Simulation summary

Formula; Symmetry; Case; Theory; Remark; Result
hexagonal AgCuAl2; P-6m2; -; r2SCAN+SOC; -; "average DOS within approximately ±0.2 eV of the Fermi level 0.226 states/eV per atom; average vF 8.979 10⁵ m/s"
(311)-oriented body-centered cubic V surface; -; 5.9 Å film; GGA-PBE; -; "average distance from each atom to its closest neighbor 2.413 Å; film thickness (nucleus to nucleus) 4.778 Å; separation of the closest pair of atoms 2.270 Å"
rhombohedral TiCrC2; R-3m; neutral Cr vacancy defect (v_Cr), 28-atom cell, from the pure elements; PET-OMat-S (machine-learned potential); -; energy of formation 4.4 eV
monoclinic HfSn2S6; C2/m; -; GLLB-SC; doubtful; electron band mass 0.69 m_0
(110)-oriented CsCl-type CoSi surface; -; 11.7 Å film; GGA-PBE; -; net spin moment 0.2 μB per atom
(100)-oriented orthorhombic SrZrAg2Ga2 surface; Imm2; 4.3 Å film; GGA-PBE; -; vacuum work function 3.3 eV
(010)-oriented orthorhombic VW2Si6 surface; Immm; 7.8 Å film; PET-OMat-S (machine-learned potential); -; surface energy 2.2 J m⁻²
(100)-oriented tetragonal YCuAs2 surface; P4/nmm; 5.8 Å film; GGA-PBEsol; -; vacuum work function 4.4 eV
tetragonal SnF2; -; substitutional Sb on the Sn site (Sb_Sn), 1 in 8; rSCAN; -; "total magnetic moment per cell 1 μ_B; maximum atom-resolved spin moment 0.300 μ_B"
(010)-oriented orthorhombic AlNbO4 surface; Cmmm; 9.9 Å film; GGA-PBE; -; surface energy 0.4 J m⁻²
β-Si3N4; -; substitutional O on the N site (O_N) (site 2 of 2), 1 in 16; GGA-PBEsol; -; "a-axis lattice constant 7.649 Å; unit cell dimension c 2.924 Å; ⟨dNN⟩ (dopant site, 3-fold coordination) 1.813 Å; change in cell volume per atom 0.963 %"
(001)-oriented orthorhombic Ir2Co3 surface; Immm; 12.9 Å film; GGA-PBE; -; surface energy 2.7 J m⁻²
orthorhombic Mg2SnS3; Immm; neutral S vacancy defect (v_S) (site 2 of 2), 30-atom cell; revTPSS; doubtful; calculated largest eigenvalue gap in the neighborhood of the Fermi level 0.497 eV
tetragonal Ti2CN; I41/amd; substitutional As on the N site (As_N), 1 in 8; r²SCAN; -; substitution energy 5.4 eV
(100)-oriented tetragonal PtPdSi surface; I-4m2; 6.0 Å film; GGA-PBEsol; doubtful; vacuum work function 4.9 eV
orthorhombic FeCoB; Fmmm; -; GGA-PBE; -; "average DOS within approximately ±0.4 eV of the Fermi level 0.861 states/eV per atom; spin polarisation in the vicinity of the Fermi level -27.42 %; maximum atom-resolved spin moment 1.820 μ_B"